Calculated properties

formula; system; theory; remark; ∫(ρ↑ − ρ↓) dV over the atom's Voronoi cell [electrons]
diamond cubic Si; Y at an interstitial site (Y_i), charge +1, spin 1, about C3v symmetry, nucleus: Y with 10 Si at 2.56 to 2.87 Å, part of the defect and with the most spin; PBEsol on HSE06 geometries; the ground state is unsure; 0.230